Simulation summary

crystal & symmetry & functional & DOS within ~0.2 eV of E$_{F}$ [states/eV per atom] & shear modulus (VRH average) [GPa] & isotropic Young's modulus in the Voigt–Reuss–Hill (VRH) scheme [GPa] & Poisson's ratio ν$_{H}$ in the Hill approximation & longitudinal acoustic velocity (polycrystalline average) [km s⁻¹] & speed of sound (shear waves, polycrystal) [km s⁻¹] \\
\hline
Nb3Al2Mo3 & Immm & DFT (PBEsol) & 0.553 & 58.68 & 160.1 & 0.364 & 5.848 & 2.704 \\